With DFT (PBEsol), we obtain for Al2InGaO6 [P-3m1] a theoretical direct band gap of 2.756 eV.